{"formula": "Sc at a Σ = 13 (510)[001] symmetric tilt GB in body-centred cubic Mo", "case": "solute on the Mo site 2.2 Å away from the interface plane, boundary area of 0.76 nm² per solute atom", "xc": "r2SCAN", "remark": "this method missed its lab check", "energy change on moving the solute from a substitutional site in bulk Mo to the segregation site [eV]": -0.18}
{"formula": "Sb segregant at the Ti-terminated Mo(110)/TiN(111) coincidence interface", "case": "solute coverage 1 atom per 0.98 nm², 14:13 coincidence cell, 0.8° rotation, TiN strained 0.2% and -2.7%", "xc": "r2SCAN", "remark": "not checked against measurements; an idealized interface, with no sites tried inside the TiN", "min E_seg vs. substitutional solute in bulk Mo (E_seg < 0: segregation favored) [eV]": -0.95}
{"formula": "Mg at the Mo(110)/N-terminated wurtzite AlN(000-1) coincidence interface", "case": "solute coverage 1 atom per 0.84 nm², 6:5 coincidence cell, 19.5° rotation, AlN strained 1.4% and -0.6%", "xc": "r2SCAN", "remark": "not checked against measurements; an idealized interface, with no sites tried inside the AlN", "min E_seg vs. substitutional solute in bulk Mo (E_seg < 0: segregation favored) [eV]": -1.16}
{"formula": "Mn at the Mo(110)/TaN(0001) coincidence interface with N-terminated WC-type TaN", "case": "solute coverage 1 atom per 1.05 nm², 15:14 coincidence cell, 0.4° rotation, TaN strained 1.4% and -0.7%", "xc": "PBEsol", "remark": "not checked against measurements; an idealized interface, with no sites tried inside the TaN", "min E_seg vs. substitutional solute in bulk Mo (E_seg < 0: segregation favored) [eV]": -0.02}